Computed values

CsLiTlAsO4 (Cmc21)
functional: r²SCAN+rVV10
density: 5.78 g/cm³
cohesive energy: 4.13 eV/atom

tetragonal AlPdMgLi (P4/nmm)
functional: DFT (r2SCAN)
density: 4.46 g/cm³
energy above competing phases: -5 meV/atom
cohesive energy: 3.31 eV/atom
states at Fermi level: 0.28 per eV per atom